First-principles data

r²SCAN predicts that Hf4Ni3Ir (Pmm2) has a shortest Ni–Ni bond length of 2.61 Å, a nearest-neighbour bond length d(Hf–Ni) of 2.62 Å and a nearest-neighbour bond length d(Hf–Ir) of 2.69 Å.

r²SCAN predicts that Sn3SrO4 (P-62c) has an effective mass of conduction electrons within the a–b plane of 2.5 m_0 and a c-axis electron effective mass of 0.25 m_0.

r²SCAN gives RuYO4 (P2_1/c) a c-axis electron effective mass of 0.44 m_0, an effective mass of electrons along the crystallographic b axis of 1.8 m_0 and an electron effective mass perpendicular to the bc plane of 8.9 m_0.

r2SCAN+rVV10 predicts that AuAgBr3 (P-1) has an electron occupation of the 4d subshell per silver atom of 9.9, a barycentre of the filled part of the Ag 4d band referenced to the Fermi energy of -3.10 eV, an electron occupation of the 5d subshell per gold atom of 9.5, a barycentre of the filled part of the Au 5d band referenced to the Fermi energy of -3.68 eV, an electron occupation of the 4p subshell per bromine atom of 5.4 and a barycentre of the filled part of the Br 4p band referenced to the Fermi energy of -3.23 eV.

r²SCAN predicts that Sn12Pd4Ba (Im-3) has a mean Bader basin volume V_Bader of Ba of 27.3 Å^3, a mean Bader basin volume V_Bader of Pd of 22.0 Å^3 and a mean Bader basin volume V_Bader of Sn of 26.2 Å^3.

HSE predicts that Eu2NaO3 (Immm) has a computed band gap E_g of 0.00 eV.

r²SCAN gives SnYLa2 (P4/mmm) a ΔE_f of -0.51 eV atom⁻¹.

r2SCAN+rVV10 predicts that KBr2Cl6 (C2/c) has a mean Bader basin volume V_Bader of K of 19.8 Å^3, a mean Bader basin volume V_Bader of Br of 28.4 Å^3 and a mean Bader basin volume V_Bader of Cl of 30.1 Å^3.

r²SCAN predicts that Mg2Pd3Ga9 (C2/c) has an avg. Bader charge (Mg) of 1.59 e, an avg. Bader charge (Pd) of -1.08 e and an avg. Bader charge (Ga) of 0.01 e.

r²SCAN gives Mn6Ge2N (P-4m2) a DOS at E_F of 0.52 per eV per atom.

r2SCAN+U predicts that MnCoLi4O6 (C2) has a Mn quadrupolar coupling constant C_Q (absolute value) of 11.6 MHz and a frequency of the uppermost Mn NQR line of 3.45 MHz.

r2SCAN+rVV10 shifted to the HSE06 gap predicts that ZnSb2F8 (C2/m) has an E_onset (direct absorption, α = 1/μm) of 5.85 eV, a computed blueshift of the absorption onset from the bandgap of 0.07 eV, an E_onset (direct absorption, α = 10/μm) of 6.18 eV, an α_dir(589 nm) of 0.00 per μm and a theoretical maximum power conversion efficiency of a 0.5 μm thick solar cell from direct absorption of 0.0 %.

r²SCAN gives Cu2Pt2Ge (R-3m) (remark: metallic, and in good metals electrons carry most of the heat) a ratio of bulk modulus to shear modulus of 3.49, a v_l of 4.33 km/s, a transverse wave speed c_T of 1.97 km/s, an average elastic wave velocity v_m of 2.22 km/s, a Debye temperature (Θ_D) of 276 K and a minimum phonon thermal conductivity of 0.80 W/(m·K).

r²SCAN gives ZnRh5Mg6 (Immm) (remark: metallic, and in good metals electrons carry most of the heat) a ratio of bulk modulus to shear modulus of 2.06, a v_l of 5.33 km/s, a transverse wave speed c_T of 2.89 km/s, an average elastic wave velocity v_m of 3.23 km/s, a Debye temperature (Θ_D) of 390 K and a minimum phonon thermal conductivity of 1.0 W/(m·K).

r²SCAN predicts that HfCaTl2O6 (R3) has a mean Bader basin volume V_Bader of Tl of 16.7 Å^3, a mean Bader basin volume V_Bader of Ca of 11.6 Å^3, a mean Bader basin volume V_Bader of Hf of 10.2 Å^3 and a mean Bader basin volume V_Bader of O of 14.1 Å^3.

r2SCAN+U predicts that RhCoAc2O6 (P2_1/c) has an absolute local spin moment on Co including SOC of 2.60 μ_B, an absolute local spin moment on Rh including SOC of 0.56 μ_B and a total spin magnetic moment with spin-orbit coupling of 3.98 μB per formula unit.

r²SCAN predicts that BiGa4Au3Ba2 (P-4m2) has an interband imaginary permittivity ε″ at 0.5 eV of 66, an interband imaginary permittivity ε″ at 0.75 eV of 65, an interband imaginary permittivity ε″ at 1 eV of 44, an interband imaginary permittivity ε″ at 1.25 eV of 31, an interband imaginary permittivity ε″ at 1.5 eV of 27 and an interband imaginary permittivity ε″ at 2 eV of 20.

r²SCAN gives CuPtNi2Sc4 (R-3m) a volume per atom of 16.5 Å³/atom.

HSE gives Pt2RbS3 (R-3m) a computed band gap E_g of 2.17 eV.

r2SCAN+rVV10 gives NbTaBaS6 (P3) a ΔE_f of -1.38 eV atom⁻¹.

r²SCAN predicts that Al9Ga2Ca3 (Immm) has a volume per atom of 20.1 Å³/atom.

r2SCAN shifted to the HSE06 gap gives Be2ZnBaF8 (C2/m) a refractive index n (λ → ∞) of 1.41, an ε_inf of 1.99, a refractive index at 589 nm of 1.42, an optical birefringence (λ → ∞) of 0.015, an optical birefringence at 589 nm of 0.016 and an Abbe number (ν_d) of 120.

r2SCAN+U predicts that MnSeO4 (Pmn2_1) has a principal component of the electric field gradient at the manganese site of 3.03 ×10²¹ V/m², a Mn-site field-gradient asymmetry parameter of 0.70, a Mn quadrupolar coupling constant C_Q (absolute value) of 24.2 MHz, a frequency of the uppermost Mn NQR line of 6.73 MHz, a principal component of the electric field gradient at the selenium site of -4.22 ×10²¹ V/m² and a Se-site field-gradient asymmetry parameter of 0.04.

r²SCAN gives CdC7H2O6·3H2O (P1) an electron occupation of the 2p subshell per oxygen atom of 4.8 and a mean energy of the filled oxygen 2p states measured from the valence band edge of -3.29 eV.

r2SCAN+U predicts that VInCaF6 (P312) has a volume per atom of 17.7 Å³/atom.

HSE predicts that AlGaK2Te4 (I-4) has a computed E_g (direct) of 2.53 eV, a bandgap calculated with spin–orbit coupling (SOC) of 2.28 eV and a computed lowest direct bandgap including spin-orbit interaction of 2.40 eV.

r2SCAN+U gives RuMn3Cu3CaO12 (R-3) a ratio of bulk modulus to shear modulus of 1.94, a v_l of 7.60 km/s, a transverse wave speed c_T of 4.21 km/s, an average elastic wave velocity v_m of 4.69 km/s, a Debye temperature (Θ_D) of 654 K and a minimum phonon thermal conductivity of 2.0 W/(m·K).

r²SCAN gives Pb2Ag5O6 (P-31m) a DOS at E_F of 0.095 per eV per atom.

HSE predicts that Mn2Ca3SbO9 (P-1) has a max. abs. magnetic moment per Mn atom (within atomic spheres) of 3.35 μ_B.

r²SCAN gives Ir3Co (P4/mmm) a ΔE_f of 0.03 eV atom⁻¹.

r2SCAN+rVV10 gives Th3GeSe2 (Immm) a volume per atom of 26.7 Å³/atom.

r2SCAN+rVV10 predicts that C10H8AgN3O2 (P2/c) has a nearest-neighbour bond length d(C–H) of 1.08 Å, a nearest-neighbour bond length d(O–N) of 1.25 Å, a nearest-neighbour bond length d(C–N) of 1.34 Å, a shortest C–C bond length of 1.38 Å and a nearest-neighbour bond length d(Ag–N) of 2.22 Å.